DFT results

Sn2Ti2Sc2O(100) (I4/mmm, no. 139), 8.2 Å thick film | PBEsol | average DOS within approximately ±0.2 eV of the Fermi level 1.192 states/eV per atom
PtNi4Cu4 (I4/mmm) | r2SCAN | bulk modulus B0 203 GPa
WSc6Sb2(10-10) (P-62m, no. 189), 19.6 Å thick film | PBEsol | electron work function 3.20 eV
Ag3InSn2 (Cmcm), (010) surface, 12.8 Å film | r2SCAN | electron work function 4.32 eV
Ga6Sr (P4/nbm, no. 125) | r2SCAN (remark: doubtful) | lowest optical phonon frequency at Γ (imaginary shown as negative) -94.15 cm^-1
SnVS2Se2 (P2/m, no. 10) | MS0 | net magnetization 0.19 μ_B/atom
PdPt3Se8 (R-3m, no. 166), 2D sheet, number of layers: 2 | rev-vdW-DF2 | conduction band minimum below the vacuum level 4.96 eV
CoPt2 (Cmcm), (001) surface, 7.6 Å film | LDA | average DOS within approximately ±0.2 eV of the Fermi level 1.494 states/eV per atom | spin polarisation near the Fermi level -47.61 % | maximum local spin moment 1.942 μ_B
niobium dioxide(001) (P21/c, no. 14), 5.1 Å thick film | HSE06 | calculated Eg (direct) 1.435 eV
Ta5WMo4 (P4/mmm), (110) surface, 6.8 Å film | PBEsol (remark: doubtful) | average DOS within approximately ±0.2 eV of the Fermi level 1.012 states/eV per atom
Ba6PtS5 (C2/m), (010) surface, 13.4 Å film | r2SCAN | ionization potential (IP) 4.08 eV
Ag2K2GeSe4 (Fddd, no. 70) | r2SCAN | calculated energy band gap 1.52 eV; vs measured: Ag2K2GeSe4 (orthorhombic): band gap = 2.0 eV
2H-zinc sulphide, Ag-on-Zn substitution, 1 of 18 replaced | r2SCAN+rVV10 (remark: doubtful) | net spin magnetisation per cell 0.456 μ_B | maximum local spin moment 0.081 μ_B
PtRu2Ta (P4/mmm, no. 123), neutral Ta antisite on the Pt site, 32 atoms per supercell, pure elements as reference | MACE-MPA-0 (machine-learned potential) | defect formation enthalpy ΔHf 1.52 eV
Y2V2O7 (C2/m) | PBEsol+DMFT | largest persistent d-electron local moment in the paramagnet 0.834 μ_B | largest unscreened (instantaneous) d-shell local moment 1.603 μ_B | ratio of the quasiparticle effective mass to the band mass 2.644
BiAgBaS3 (P21/m, no. 11), neutral Ba antisite on the Bi site, 24-atom simulation cell | r2SCAN (remark: doubtful) | net spin magnetisation per cell 0.319 μ_B | maximum local spin moment 0.056 μ_B